Computed values

* SiH adsorbed on Si-terminated C49-TiSi2(021) (axes a < c < b): rev-vdW-DF2 net Bader charge of the adsorbate -0.18 e, work function change upon adsorption at one adsorbate per 1.36 nm² -0.14 eV, maximum harmonic vibrational wavenumber of the adsorbate 2086 cm^-1
* amorphous In-Zn oxide (In:Zn = 1:1), O atom (bonded to 3 In and 1 Zn at 1.94 to 2.21 Å), defect-free, quenched sample 1: HSE06 on r2SCAN geometries (remark: such values missed their lab check; a learned potential made the glass) ¹⁷O quadrupole coupling constant (C_Q) 1.51 MHz
* Si-terminated fluorite CoSi2(111) / 4 atomic planes of bcc Ta(110) / Si-terminated fluorite CoSi2(111) junction, layers given from bottom to top, coincidence supercell of 5:8:5 surface cells, strain ≤ 1%, close-packed directions rotated by 25° then 25° from one crystal to the next, both leads in the same orientation: r2SCAN + Landauer transport (remark: this method missed its lab check on sharp joins of pure metals; an idealized interface) specific resistance 2.47 fΩ m², mean probability of electron backscattering at the interface 67.1 %, Landauer conductance per unit cross-sectional area 0.2716 ×10¹⁵ S/m²
* SiClI3(a) → SiClI2(a) + I(a) on the Si-terminated (111) face of CoSi2: harmonic transition-state theory on rev-vdW-DF2 (remark: this method missed its lab check on barriers) base-10 logarithm of the forward reaction rate constant in s⁻¹ at 200 °C 10.3, base-10 logarithm of the forward reaction rate constant in s⁻¹ at 300 °C 10.8, base-10 logarithm of the forward reaction rate constant in s⁻¹ at 400 °C 11.2, log10 of the reverse rate coefficient in s⁻¹ per surface site at 300 °C, for unit coverages of the reacting species -1.8, log10 of the reactive sticking coefficient at 300 °C -1.0
* Ru(0001) with a quarter monolayer of atomic oxygen adsorbed at hcp hollows in a (2×2) arrangement, N atom (in C6H18N3Ti; bonded to 2 C and Ti; one of 2 alike) of the adsorbed product of the step Ti(NMe2)4 → Ti(NMe2)3* + NMe2*, surface coverage 0.99 nm⁻²: PBEsol ΔSCF on r2SCAN+rVV10 geometries (remark: not checked against measurements; the product may have lower forms; the hole is probably overscreened in this small cell) N 1s BE shift vs. N bonded to 2 C and Ti in Ti(NMe2)4(g) (adsorbate-free surface WF added) 0.18 eV
* gaseous CoOI2⁻, quintet, anion of: diiodooxocobalt: ωB97X-D3(BJ) distance between Co and O 1.640 angstrom, distance from central Co to ligand I 2.551 angstrom, ∠I–Co–I 119 °, angle I-Co-O 121 °
* isolated slab with 8 metal-atom layers built from bulk ferroelectric Pca21 Hf0.5Zr0.5O2 in the (011) orientation, bulk polarization along c, layer-by-layer Hf/Zr ordering, no adsorbates, face labels follow the as-cut polarization: r2SCAN+rVV10 (remark: not checked against measurements; the film left that phase as it relaxed, and what it became depends on the search) ⟨d_bond⟩ in cation layer 1 from the P+ face 2.110 angstrom, ⟨d_bond⟩ in cation layer 2 from the P+ face 2.136 angstrom, ⟨d_bond⟩ in cation layer 3 from the P+ face 2.116 angstrom, ⟨d_bond⟩ in cation layer 4 from the P+ face 2.124 angstrom, ⟨d_bond⟩ in cation layer 5 from the P+ face 2.124 angstrom, ⟨d_bond⟩ in cation layer 6 from the P+ face 2.116 angstrom
* clean W(110), butylsilane adsorbed, 1.13 nm² supercell: RPBE//r2SCAN+rVV10 (remark: not checked against measurements) adsorption energy of the intact molecule, negative when bound -1.89 eV
* monoclinic ZrO2 (P21/c), interstitial Zr, charge +3, spin 1/2, about C1 symmetry, nucleus: Zr with 7 O at 2.03 to 2.38 Å and 1 Zr at 2.57 Å, part of the defect and with the most spin: HSE06 hybrid DFT (remark: hardly checked against measurements for such a metal; much of the isotropic part may be the PAW potential's error; the isotropic part is numerically unsure by about 3 MHz; the orbital term is left out, and may be large; the isotropic part lacks core polarization) a_iso(⁹¹Zr) 37.7 MHz
* gaseous LuI, name: lutetium monoiodide: CCSD(T)//ωB97X-D3(BJ) (remark: not checked against measurements; includes a large, rough spin-orbit shift; more diffuse functions might bind the anion more; probably a little low, as the bonds to iodine come out too short) vertical detachment energy of the anion 0.45 eV
* bis(1,4-di-tert-butyl-1,4-diazabutadiene)cobalt adsorbed on hydroxylated α-Al2O3(0001), with 15.3 bridging OH per nm², non-dissociative adsorption, θ = 0.73 nm⁻²: r2SCAN+rVV10 closest nonbonded H···H contact between adsorbate and surface 1.97 angstrom, largest adsorption-induced change in Co-N bond length 0.010 angstrom
* isolated neutral Cr–Br diatomic system, for the lowest-energy unrestricted determinant found: scalar-relativistic r2SCAN net number of unpaired electrons at 1.2 Å 5, net number of unpaired electrons at 1.3 Å 5, net number of unpaired electrons at 1.4 Å 5, net number of unpaired electrons at 1.5 Å 5, net number of unpaired electrons at 1.6 Å 5, net number of unpaired electrons at 1.8 Å 5
* oxidative addition PtCl2(CO)2(g) + HCl(g) → PtHCl3(CO)2(g): r2SCAN-D4//ωB97X-D3(BJ) (remark: the same calculation in ωB97M-V missed its lab check on transition metals' reaction enthalpies) H(products) − H(reactants) at 298 K 115.2 kJ mol⁻¹
* the reaction Sc(cyclo[CCHCHCHCH])* → Sc* + cyclo[CCHCHCHCH]* on Al/Sc-terminated Al3Sc(111) precovered with 10.3 N per nm², 1.16 nm² cell: harmonic transition-state theory on optB88-vdW//rev-vdW-DF2 (remark: the same calculation in rev-vdW-DF2 missed its lab check on clean surfaces' barriers; the surface itself rearranges; the layer rearranges into a higher form than its reference, and a lower one may exist; the barrier may be far too high, as the path may not begin at the reactant's lowest pose; the saddle has no imaginary mode on a rigid slab; may include a further rebuilding of the surface) base-10 logarithm of the forward reaction rate constant in s⁻¹ at 200 °C 0.5, base-10 logarithm of the forward reaction rate constant in s⁻¹ at 300 °C 2.7, base-10 logarithm of the forward reaction rate constant in s⁻¹ at 400 °C 4.2
* gaseous SiH2(NiPr2)⁻, singlet, anion of: (diisopropylamido)dihydridosilicon: ωB97X-D3(BJ) zero-point vibrational energy 5.702 eV
* α-cristobalite SiO2(101) with 4.9 single silanols per nm², C atom (in C3H7ClSi; bonded to 2 H and 2 C) of the adsorbed product of the step O-Si(nPr)Cl2* + H → O-Si(nPr)Cl* + HCl (earlier: Si(nPr)Cl3 binds at O-H and loses Cl as HCl), coverage 0.61 per nm²: r2SCAN ΔSCF on r2SCAN+rVV10 geometries (remark: not checked against measurements; the product may have lower forms) core-level C 1s binding-energy shift (relative to C bonded to 2 H and 2 C in gaseous Si(nPr)Cl3) -0.66 eV, initial-state part of the C 1s shift (relative to C bonded to 2 H and 2 C in gaseous Si(nPr)Cl3) 0.04 eV, final-state (screening) part of the C 1s shift (relative to C bonded to 2 H and 2 C in gaseous Si(nPr)Cl3) -0.70 eV
* beta-silicon nitride, V_N-Al_Si associate, charge -1, spin 1/2, on the N site with 3 Si at a mean 1.73 Å, about Cs symmetry, nucleus: N with 2 Si at 1.70 Å and 1 Al at 1.89 Å, 2.98 Å from the atom with the most spin: DD-PBE0 on HSE06 geometries ¹⁴N Fermi contact hyperfine constant 10.8 MHz, dipolar hyperfine coupling T of ¹⁴N (A∥ = A_iso + 2T) 1.25 MHz, ¹⁴N nuclear quadrupole coupling constant -2.02 MHz, atomic spin population (Voronoi partitioning) 0.028 electrons
* an interstitial O2 molecule in amorphous InGaZnO4 (cooled at 3 K/ps), at a site beside a void where it rests at charge 0 as a triplet O2 molecule, with O bonded to no metal, and O bonded to no metal: HSE06 hybrid DFT (remark: a learned potential made the glass; not checked against measurements, and a related check on crystals missed; one site in one model) effective electron–electron correlation energy U 0.25 eV
* amorphous indium zinc oxide with an atomic In:Zn ratio of 5:1, Zn atom (neighbours O at 1.97, 1.97 and 2.03 Å; H at 1.65 Å; nearest metal In at 2.93 Å; 1.65 Å from the defect) at interstitial H (charge -1; as H on metal; nearest metals Zn at 1.6 Å, In at 1.9 Å, In at 2.9 Å, Zn at 3.1 Å and In at 3.5 Å): HSE06 ΔSCF on r2SCAN geometries (remark: not checked against measurements; a learned potential made the glass; usually not the lowest form at this charge; without the cell's charged background, about 0.2 eV higher per unit of positive charge) E_B(Zn 2p) − ⟨E_B(Zn 2p, defect-free film)⟩ 0.06 eV
* amorphous hydrogenated silicon carbonitride (a-SiCN:H) containing 39 at.% hydrogen (Si36N22C28H54 model), reaction Si-CH3 + HBr → Si-Br + CH4 of one molecule with one Si-CH3 bond, at one 1.87 Å Si–C linkage selected for a low-energy saddle point, target Si bonded to 1 N and 3 C, leaving C to 3 H and 1 Si, with Si–C–X angles of 111°, 111° and 112°: PBE0-D3(BJ) on r2SCAN+rVV10 geometries (remark: the glass is a bond-switching model) calculated band gap E_g at Γ of the pristine host (no molecule present) 5.39 eV, calculated Γ-point electronic gap of the cell in the initial state (molecule in place, not yet reacted) 5.30 eV, calculated E_g(Γ) of the product cell 5.36 eV
* isolated neutral Rb–Os diatomic system, lowest state identified, atoms colliding head-on, vs. initial relative kinetic energy: scalar-relativistic MP2 (remark: not checked against measurements; lacks spin-orbit coupling, which matters here; less sure, as one determinant describes the pair poorly) distance of closest approach at 1 eV 2.140 angstrom, distance of closest approach at 3 eV 1.931 angstrom
* reaction Al(CH3CH(CH3)O)(CH3)* → Al(CH3CH(CH3)O)* + CH3* on Al-terminated γ-TiAl(110): r2SCAN+rVV10//rev-vdW-DF2 (remark: this method puts whole depositions too far uphill; the slab's lower magnetic state isn't used) surface reaction energy ΔE, each adsorbate in its own cell 0.98 eV
* gas-phase ion-pair formation e⁻ + PH2(OEt) → PH2⁻ + OEt⁺ (rearranged) + e⁻: PBE0-D3(BJ)//ωB97X-D3(BJ) (remark: not checked against measurements) thermodynamic threshold (T = 0 K) 8.42 eV
* 4H-polytype SiC, (0001) surface with bilayer steps, remaining dangling bonds terminated by H, reaction GeH4(g) → GeH3* + H* (dissociative adsorption; GeH3 goes to the C atom and H to the Si atom) at an atom of a step's edge and the lower terrace's nearest (bare C and bare Si), 2.62 nm² surface cell: HSE06-D3(BJ)//r2SCAN+rVV10 (remark: r2SCAN+rVV10 missed its lab check on barriers; a barrierless path may exist; a lower path may exist) E_a (relative to the adsorbed state) 0.07 eV, saddle-point energy relative to the separated reactants -0.27 eV, activation energy of the reverse reaction 3.22 eV, overall reaction barrier, maximum energy rise from any state to a subsequent state 0.07 eV